Calculated properties

According to r2SCAN+rVV10, the reaction Al(CH3)3(g) → Al(CH3)2* + CH3* (dissociative adsorption) at the two atoms of one dimer (bare As and bare As) on clean AlAs(001)-c(4×4)β (the dimer is the middle one of its block, 1.28 nm² cell) has a TS bond length of the new Al-As bond of 4.00 Å, a TS bond length of the new C-As bond of 2.14 Å and a TS bond length of the scissile Al-C bond of 2.44 Å.